We ran rev-vdW-DF2 on C2H2 adsorbed on Rh(100) and found that its shortest bond from adsorbate C to surface Rh is 2.06 Å, its C-H bond length within the adsorbate is 1.10 Å and its C-C bond length within the adsorbate is 1.41 Å.
We ran RPBE//r2SCAN+rVV10 on a rearranged form of amorphous SiO2 with free OH, after adsorbing 2.8 HCl per nm² (1.45 nm² cell) (remark: a rebuilt layer, which a real surface needn't reach; one patch of a glass that a learned potential made) and found that its shift of the vacuum level from the unmodified surface (against the potential deep in the slab) is 0.33 eV.
We ran RPBE on r2SCAN+rVV10 geometries on one Ta atom on free-standing pristine monolayer 1H-MoS2, at 2% biaxial tension (remark: the same calculation in r2SCAN+rVV10 missed its lab check; a lower state that displaces an atom of the sheet isn't counted) and found that its binding energy (at its deepest site, against the free atom, positive if bound) is 3.65 eV.
We ran r2SCAN with semicore states on a Zn atom (bonded to 4 O at 1.90 to 2.00 Å) in a-InGaZnO (In:Ga:Zn = 1:1:2) (undefected host, quenched structure no. 8) (remark: such values missed their lab check; a learned potential made the glass) and found that its quadrupole coupling C_Q of ⁶⁷Zn is -11.3 MHz.
When a single Bi adatom at a B step (with a triangular microfacet) of Cu(111) is calculated with transition-state theory on r2SCAN+rVV10 (remark: this method missed its lab check on barriers; only a scale, as the barrier is under 3 kT), the rate per path of hopping on the terrace (25 °C) is 3.1e+11 s⁻¹, the rate per path of hopping on the terrace (100 °C) is 4e+11 s⁻¹, the rate per path of hopping on the terrace (250 °C) is 5.2e+11 s⁻¹ and the rate per path of hopping on the terrace (400 °C) is 6e+11 s⁻¹.
We ran HSE06 hybrid DFT on interstitial H in amorphous In-Al-Zn oxide (In:Al:Zn = 3:1:2) (remark: a learned potential made the glass; not checked against measurements; some of its traps are shallow in r2SCAN, and may ionise in a larger cell) and found that its standard deviation over sites of the energy as a hydroxyl beside two trapped electrons less that as a hydride (charge -1) is 0.33 eV.
When 2H-MoSe2 (P63/mmc) with Sb on 1% of the Se sites (3.2×10²⁰ cm⁻³) (bulk layered crystal, periodic array of neutral dopants, at the undoped r2SCAN+rVV10 lattice, no spin-orbit coupling) is calculated with r2SCAN on r2SCAN+rVV10 geometries (remark: not checked against measurements), the Fermi level below the valence band edge (undoped host with as many holes in rigid bands) is 0.180 eV and the density of states at the Fermi level (undoped host with as many holes in rigid bands) is 2.7e+21 per eV per cm³.
When an ordered monolayer of the sulfonic acid C4H10O3S (R-SO3H → RSO3* + ½ H2, R = butyl) on bare Al(111) (4.15 molecules per nm², 2 per cell) is calculated with r2SCAN+rVV10 on rev-vdW-DF2 geometries (remark: this kind of calculation missed its lab check; such changes were mostly too negative; a thicker slab binds a little more weakly), the change in work function on coating is -1.00 eV.
When a bilayer of GaSe-type Ga2SSe (S-Ga-Ga-Se from the bottom) on PtSe2 in AbC BaaB stacking (site order bottom to top, uppercase = anion, coherently strained layers) is calculated with HSE06 on r2SCAN+rVV10 geometries (remark: not checked against measurements), the calculated band gap is 1.9 eV.
We ran HSE06 hybrid DFT on Cu on Zn's site next to S on O's site in wurtzite ZnO in P63mc (charge +1, spin 1, about Cs symmetry, nucleus: O with 4 Zn at 1.95 to 1.98 Å, 5.39 Å from the atom with the most spin) and found that its net p spin on the atom (in its PAW sphere) is 0.016 electrons.
We ran scalar-relativistic ωB97M-V on an isolated system of one neutral technetium atom and one neutral rhenium atom (lowest-energy electronic solution found, head-on encounter, energy as ECM) (remark: not checked against measurements) and found that its distance of closest approach (at 300 eV) is 0.943 Å, its distance of closest approach (at 1000 eV) is 0.717 Å and its distance of closest approach (at 3000 eV) is 0.528 Å.
We ran DD-PBE0 on an interstitial O2 molecule in amorphous In-Ga oxide (In:Ga = 3:1) (mean over sites beside voids, Fermi level at the conduction band minimum, against O2 gas) (remark: a learned potential made the glass; not checked against measurements, and a related check on crystals missed; without dispersion) and found that its formation energy (charge 0) is 1.49 eV, its formation energy (charge -1) is 0.59 eV and its formation energy (charge -2) is 0.13 eV.
We ran optB88-vdW//rev-vdW-DF2 on the reaction WO2Cl2* → WO2Cl* + Cl* on Si-terminated tetragonal WSi2(112) precovered with 8.0 Cl per nm² (1.24 nm² cell) (remark: the same calculation in rev-vdW-DF2 missed its lab check on clean surfaces' barriers; the layer has a lower arrangement that the search missed; the saddle has no imaginary mode on a rigid slab; the surface itself rearranges; the layer rearranges into a higher form than its reference, and a lower one may exist; may include a further rebuilding of the surface) and found that its energy of the transition state relative to the gas-phase reactant is -0.47 eV and its energy of the transition state less that on the clean surface, both relative to the gas is 1.77 eV.
When C on O's site in alpha-Al2O3 in R-3c (net spin 1 μB at charge +5 and 0 μB at charge +4, in a metastable form at charge +4) is calculated with r2SCAN meta-GGA (remark: it has rearranged away from the named sites; one charge is never the lowest (negative U); the same atoms are lower as another defect; an unsure charge correction; one charge would lose its carrier to a band; from an extrapolated curve; such values missed their lab check), the relaxation energy (charge +5, from the geometry of charge +4) is 1.73 eV and the Huang Rhys factor (charge +5, from the geometry of charge +4) is 31.
We ran G0W0@ωB97X-D3(BJ)//ωB97X-D3(BJ) on gaseous CoCp(C2H4)2 (name: (cyclopentadienyl)bis(ethylene)cobalt) (remark: not checked against measurements) and found that its binding energy of occupied level 19 (counted from the highest, with levels of like energy grouped) is 18.0 eV, its binding energy of occupied level 20 (counted from the highest, with levels of like energy grouped) is 18.8 eV, its binding energy of occupied level 21 (counted from the highest, with levels of like energy grouped) is 19.2 eV, its binding energy of occupied level 22 (counted from the highest, with levels of like energy grouped) is 22.6 eV, its binding energy of occupied level 23 (counted from the highest, with levels of like energy grouped) is 23.5 eV and its binding energy of occupied level 24 (counted from the highest, with levels of like energy grouped) is 24.0 eV.
When the Fe-B pair (Fe_Ga–B_Ga) in gallium nitride (GaN) (charge -1, spin 2, about C1 symmetry, nucleus: N with 3 Ga at 1.91 Å and 1 Fe at 2.06 Å, 2.06 Å from the atom with the most spin) is calculated with DD-PBE0 on HSE06 geometries, the isotropic ¹⁴N hyperfine coupling a is 3.30 MHz, the axial ¹⁴N hyperfine coupling b (A∥ = a + 2b) is 0.62 MHz, the quadrupole coupling eQVzz/h of ¹⁴N is -1.33 MHz and the net spin on the atom (in its Voronoi cell) is 0.064 electrons.
When the Si-Ca pair (Si_Ga–Ca_Ga) in beta-gallium oxide in C2/m (charge +1, spin 1/2, on the Ga site with 4 O at a mean 1.84 Å and the Ga site with 6 O at a mean 2.00 Å, about C1 symmetry, nucleus: O with 3 Ga at 1.86 to 1.97 Å, 2.71 Å from the atom with the most spin) is calculated with HSE06 hybrid DFT, the net p spin on the atom (in its PAW sphere) is 0.044 electrons.
When a Cl atom (bonded to Al; one of 2 alike) of intact adsorbed AlCl3 on monoclinic HfO2(-111) fluorinated to 18.3 F atoms/nm² (coverage = 0.76/nm2) is calculated with PBEsol ΔSCF on r2SCAN+rVV10 geometries (remark: not checked against measurements; the surface is metastable, as it has a lower form; a bond of the surface opens), the core-level Cl 2p3/2 binding-energy shift (relative to Cl bonded to Al in gaseous AlCl3) is -0.77 eV.
We ran ωB97X-D3(BJ) on the gas-phase reaction Mo(MeCp)(CO)2(NO) + SiH(OSiH3)3 → MoH(CO)2(NO) + Si(OSiH3)3(cyclo[C(CH3)CHCHCHCH]) (second reactant: a molecular model of a hydride; surface modeled: silica) and found that its reaction entropy at 298 K and 1 bar is 19.4 J/(mol K) and its zero-point contribution to the reaction enthalpy is -10.5 kJ/mol.
We ran HSE06 hybrid DFT on W on Si's site near the interface of Si4O5N2 on Si(001) (1.4 Å into the amorphous Si4O5N2 from interface 2, at a site bonded to 1 N + 3 O) (remark: one site in one model; includes a wider rearrangement of the stack; its rebonding leaves an atom further out short of a bond; this method missed its lab check) and found that its transition level above valence band of Si (0/-1) is 0.70 eV, its transition level below conduction band of Si (0/-1) is 0.43 eV, its transition level above valence band of amorphous Si4O5N2 (0/-1) is 2.96 eV and its transition level below conduction band of amorphous Si4O5N2 (0/-1) is 3.05 eV.
We ran r2SCAN meta-GGA on the vacancy-N pair (V_As–N_As) in gallium arsenide (GaAs) (net charge +3 e) (remark: such values missed their lab check; one k-point can split like atoms by about 0.3 eV) and found that its initial-state As 3d binding-energy shift from the perfect crystal (mean over 2 atoms 3.4 Å from the defect's centre) is 0.80 eV, its initial-state As 3d binding-energy shift from the perfect crystal (mean over 2 atoms 4.4 Å from the defect's centre) is 0.55 eV, its initial-state As 3d binding-energy shift from the perfect crystal (mean over 4 atoms 5.2 Å from the defect's centre) is 0.48 eV and its initial-state As 3d binding-energy shift from the perfect crystal (one atom 5.9 Å from the defect's centre) is 0.45 eV.
We ran r2SCAN meta-GGA on (10-10) cleavage through a layer of substitutional Te on N sites in aluminum nitride (AlN) in P63mc (wurtzite phase, Te areal density 1.62 nm⁻² (1 per 4 in-plane primitive cells), neutral supercell, cleavage plane between atomic layers separated by 1.79 Å, mixed Al/N termination on each side, Te on the relaxed cleavage surface) and found that its Bader charge of Te is -1.38 e, its shortest Te-Al distance is 2.706 Å, its height of Te above the outermost host atom is 1.05 Å and its magnetic moment of Te is 0.00 μB.
We ran r2SCAN+rVV10 on polar orthorhombic (Pca21) Hf0.5Zr0.5O2 with S on 6.25% of the anion sites (zero pressure, single Hf16Zr16O60S4 SQS realization, lowest switching path found with all atoms free to move independently, 32 f.u.) and found that its volume per cation site (at the transition state) is 34.51 Å³ and its calculated band gap (at the transition state) is 3.0 eV.
When an O atom (of a hydroxyl; neighbours Ga at 2.01 Å (which has 5 O), Ga at 2.12 Å (6 O), In at 2.26 Å (5 O); H at 0.989 Å; 0.99 Å from the defect) at interstitial H (charge +1; as a hydroxyl; nearest metals Ga at 2.4 Å, Ga at 2.5 Å, Ga at 2.6 Å, Ga at 2.6 Å and In at 2.7 Å) in amorphous In-Ga-Zn oxide (In:Ga:Zn = 1:4:1) (1 eV broadening, energy scale calibrated to ZnO's measured peak) is calculated with LAK with a full core hole on r2SCAN geometries (remark: such values missed their lab check; a learned potential made the glass), the onset of the O K-edge absorption (where the cross-section reaches 0.25 Mb) is 534.00 eV, the centroid of the O K-edge absorption (over 528 to 548 eV) is 539.79 eV, the peak energy of the O K-edge absorption (1st of 3 peaks) is 536.9 eV, the peak energy of the O K-edge absorption (2nd of 3 peaks) is 540.9 eV and the peak energy of the O K-edge absorption (3rd of 3 peaks) is 543.2 eV.